First-principles data

We ran MACE-MPA-0+D3(BJ) (machine-learned potential) on a freestanding sheet of rhombohedral Pt$_{3}$SeS$_{5}$ (space group R3) (1 monolayer) and found that its enthalpy of formation is -0.29 eV atom⁻¹.
When a hexagonal close-packed Rh(0001) slab (19.5 Å slab) is calculated with rSCAN, the workfunction is 5.31 eV. Experiment gives Rh (phase not stated) a work function of 4.8 eV (polycrystal, from Richardson plot, thermionic emission).
When a neutral N interstitial in TiCuAl4 (space group I-4m2) (24-atom cell) is calculated with PBEsol, the DOS within ~0.4 eV of E$_{F}$ is 0.461 states/eV per atom.
When the (110) surface of KF (space group Fm-3m) (16.9 Å film) is calculated with PBE+D3(BJ) (remark: doubtful: it includes the strain energy of another functional's geometry), the specific surface energy is 0.57 J m-2.
When a cubic SrSi$_{2}$(0 0 1) slab (space group P4$_{3}$32) (4.9 Å slab) is calculated with r²SCAN+D4, the workfunction is 3.32 eV.
We ran r2SCAN on a monoclinic CdBiS$_{2}$Br(1 0 0) slab (space group C2/m) (13.3 Å slab) and found that its specific surface energy is 0.38 J m-2.
When Si at the P position in orthorhombic Ta$_{2}$AsP (space group Imm2) (1/9 substitution) is calculated with PBE, the length of lattice vector a is 3.394 Å, the length of lattice vector b is 3.418 Å, the c-axis length is 11.57 Å, the ⟨d$_{NN}$⟩ (dopant site, 6-fold coordination) is 2.587 Å and the lattice volume change on a per-atom basis is 0.330 %.
When AlInGa₂As₄ (space group Pm, No. 6) is calculated with MACE-MPA-0 (machine-learned potential), the atomic volume is 25.1 Å³ per atom.
We ran RPBE on Ge at the B position in a sheet of BN (1/16 substitution) (remark: doubtful) and found that its IP is 4.91 eV.
When Si at the Ga position in CuPt-ordered GaAlAs$_{2}$ (1/7 substitution) is calculated with PBEsol, the length of lattice vector a is 4.013 Å, the c-axis length is 19.64 Å, the ⟨d$_{NN}$⟩ (dopant site, 4-fold coordination) is 2.404 Å and the lattice volume change on a per-atom basis is -0.025 %.
We ran PBE on a cubic Li$_{3}$As(1 1 0) slab (space group Fm-3m) (15.2 Å slab) and found that its E$_{vac}$ − E$_{CBM}$ is 2.82 eV.
We ran PBE on a neutral Ge vacancy in A15 Nb3Ge (space group Pm-3n) (32-atom cell, Ge-rich) and found that its E$_{form}$ is 4.36 eV.
We ran PBEsol on a neutral O vacancy in tetragonal SiO$_{2}$ (space group I4$_{1}$/amd) (Si-rich case, periodic cell with 30 atoms) and found that its E$_{form}$ is 2.41 eV.
When a neutral Nb vacancy (site 2 of 2) in HfNb3O8 (space group R-3m) (36-atom cell, from the pure elements) is calculated with MACE-MPA-0 (machine-learned potential), the E$_{form}$ is 0.25 eV.
We ran PET-OMAD-S (machine-learned potential) on the (11-20) surface of AgSbTe2 (space group R-3m) (6.4 Å film) and found that its specific surface energy is 0.50 J m-2.
When P at the Se position (site 4 of 5) in trigonal Bi$_{6}$TeSe$_{5}$ (space group P3m1) (1/15 substitution) is calculated with PBE+D3(BJ), the length of lattice vector a is 4.207 Å, the c-axis length is 23.02 Å, the ⟨d$_{NN}$⟩ (dopant site, 3-fold coordination) is 2.740 Å and the lattice volume change on a per-atom basis is -1.249 %.